First-principles data

compound, symmetry, method, result
LaYPdGa, Amm2, r²SCAN, field gradient Vzz (La) 10.2 ×10²¹ V/m²; field gradient's asymmetry (La) 0.11; quadrupole coupling size (La) 50.9 MHz; highest NQR line (La) 10.9 MHz; field gradient Vzz (Y) -0.95 ×10²¹ V/m²; field gradient's asymmetry (Y) 0.36
Sc₂Mg₂Zn₁₅, "R-3m, No. 166", r²SCAN, field gradient Vzz (Sc) 0.14 ×10²¹ V/m²; field gradient's asymmetry (Sc) 0.00; quadrupole coupling size (Sc) 0.734 MHz; highest NQR line (Sc) 0.157 MHz; field gradient Vzz (Mg) 0.13 ×10²¹ V/m²; field gradient's asymmetry (Mg) 0.00
SrRhGa₂, "Cmcm, No. 63", r²SCAN, field gradient Vzz (Sr) -6.69 ×10²¹ V/m²; field gradient's asymmetry (Sr) 0.77; quadrupole coupling size (Sr) 49.4 MHz; highest NQR line (Sr) 7.81 MHz; field gradient Vzz (Rh) 6.52 ×10²¹ V/m²; field gradient's asymmetry (Rh) 0.03
HfNb2B6, P6/mmm, r²SCAN, field gradient Vzz (Hf) 7.91 ×10²¹ V/m²; field gradient's asymmetry (Hf) 0.00; quadrupole coupling size (Hf) 645 MHz; highest NQR line (Hf) 138 MHz; field gradient Vzz (Nb) 5.23 ×10²¹ V/m²; field gradient's asymmetry (Nb) 0.00
Na₂Rh₂GeSe₆, "C2/m, No. 12", r²SCAN, field gradient Vzz (Ge) 4.43 ×10²¹ V/m²; field gradient's asymmetry (Ge) 0.74; quadrupole coupling size (Ge) 21.0 MHz; highest NQR line (Ge) 3.34 MHz
NdPdGe₂, "Cmcm, No. 63", r²SCAN, field gradient Vzz (Pd) -1.52 ×10²¹ V/m²; field gradient's asymmetry (Pd) 0.39; quadrupole coupling size (Pd) 24.2 MHz; highest NQR line (Pd) 7.06 MHz
SrPdIn3, I4mm, r²SCAN, field gradient Vzz (Sr) 3.58 ×10²¹ V/m²; field gradient's asymmetry (Sr) 0.00; quadrupole coupling size (Sr) 26.4 MHz; highest NQR line (Sr) 4.40 MHz; field gradient Vzz (Pd) -1.72 ×10²¹ V/m²; field gradient's asymmetry (Pd) 0.00
MgV₄Rh₅, "P4/mmm, No. 123", r²SCAN, field gradient Vzz (Mg) -0.25 ×10²¹ V/m²; field gradient's asymmetry (Mg) 0.00; quadrupole coupling size (Mg) 1.18 MHz; highest NQR line (Mg) 0.354 MHz
FrAcMnSe₃, "Cmcm, No. 63", r2SCAN+rVV10, field gradient Vzz (Fr) 6.36 ×10²¹ V/m²; field gradient's asymmetry (Fr) 0.78; field gradient Vzz (Mn) -4.22 ×10²¹ V/m²; field gradient's asymmetry (Mn) 0.32; quadrupole coupling size (Mn) 33.7 MHz; highest NQR line (Mn) 9.91 MHz
K₃Li₂Ba₃Al₄O₂(BO₃)₆F, "P-62c, No. 190", r²SCAN, field gradient Vzz (B) 2.59 ×10²¹ V/m²; field gradient's asymmetry (B) 0.40; quadrupole coupling size (B) 2.54 MHz; highest NQR line (B) 1.30 MHz; field gradient Vzz (F) 0.85 ×10²¹ V/m²; field gradient's asymmetry (F) 0.00
Hf₂Pt₂AlBi, "I-42d, No. 122", r²SCAN, field gradient Vzz (Hf) 11.5 ×10²¹ V/m²; field gradient's asymmetry (Hf) 0.98; quadrupole coupling size (Hf) 938 MHz; highest NQR line (Hf) 180 MHz; field gradient Vzz (Al) -0.22 ×10²¹ V/m²; field gradient's asymmetry (Al) 0.00
Rb₃UI₂Cl₆, "C2/m, No. 12", r2SCAN+U, field gradient Vzz (I) 6.47 ×10²¹ V/m²; field gradient's asymmetry (I) 0.30; quadrupole coupling size (I) 108 MHz; highest NQR line (I) 31.7 MHz
Cr(N2H5)2(SO4)2, P-1, r2SCAN+rVV10, field gradient Vzz (Cr) -2.87 ×10²¹ V/m²; field gradient's asymmetry (Cr) 0.55; quadrupole coupling size (Cr) 10.4 MHz; highest NQR line (Cr) 5.45 MHz; field gradient Vzz (S) 1.67 ×10²¹ V/m²; field gradient's asymmetry (S) 0.53
AcMg₂Ag, "Cmcm, No. 63", r²SCAN, field gradient Vzz (Ac) -13.6 ×10²¹ V/m²; field gradient's asymmetry (Ac) 0.82; field gradient Vzz (Mg) 0.56 ×10²¹ V/m²; field gradient's asymmetry (Mg) 0.93; quadrupole coupling size (Mg) 2.68 MHz; highest NQR line (Mg) 0.716 MHz
LaCo₄Ga, "P6/mmm, No. 191", r²SCAN, field gradient Vzz (Ga) -5.29 ×10²¹ V/m²; field gradient's asymmetry (Ga) 0.89; quadrupole coupling size (Ga) 21.9 MHz; highest NQR line (Ga) 12.3 MHz
Na₃In₃TeS₈, "R-3m, No. 166", r²SCAN, field gradient Vzz (Na) -0.23 ×10²¹ V/m²; field gradient's asymmetry (Na) 0.70; quadrupole coupling size (Na) 0.591 MHz; highest NQR line (Na) 0.319 MHz; field gradient Vzz (In) 1.08 ×10²¹ V/m²; field gradient's asymmetry (In) 0.89